According to r2SCAN+rVV10 shifted to the HSE06 gap, N1 O6 Te1 Y1 [Cmce] has a refractive index at 589 nm (along a) of 1.83, a refractive index at 589 nm (along b) of 1.86 and a refractive index at 589 nm (along c) of 1.93.